Computed values

compound & system & method & remark & forward activation energy [eV] & reverse barrier [eV] & energy difference between final and initial states, E$_f$ − E$_i$ [eV] \\
\hline
undercoordinated C atom with three Si neighbours near the interface of 4H-SiC/SiO$_2$ on the polar faces of the 4H-SiC & 0.8 Å into the 4H-SiC from interface 2, the C face, (000-1), of 4H-SiC against SiO2, total charge 0, reaction: C-H + HF → C-F + H2 & hybrid DFT (HSE06) & one path at one site in one model; not checked against measurements & 5.23 & 2.98 & 2.25 \\